Computed values

gas-phase ligand exchange WH2Cp2 + AlI3 → WHCp2I + AlHI2 / ωB97X-D3(BJ) / reacting W-H bond length in reactant 1 1.70 Å / Mayer bond order of the reacting W-H bond in the first reactant 0.90 / Hirshfeld charge q_W in reactant 1 0.17 e / Al–I bond length (reacting bond, second reactant) 2.43 Å / Mayer bond order in reactant 2 of the Al–I bond involved in the reaction 1.29 / Al Hirshfeld charge (reactant 2) 0.35 e
the gas-phase protolysis WH3Br2 + H2 → WH4Br + HBr / ωB97X-D3(BJ) / length of the newly formed W–H bond in the first product 1.68 Å / Mayer bond order between the newly bonded W and H atoms in the first product 0.95 / Hirshfeld atomic charge of tungsten in product 1 0.39 e / d(H–Br) of the new bond in the second product 1.42 Å / Mayer bond order (MBO) of the newly formed H–Br bond in the second product 0.99